{"formula": "K2PtH4", "sg": "I4/mmm", "xc": "r2SCAN meta-GGA", "volume [Å³/atom]": 18.2}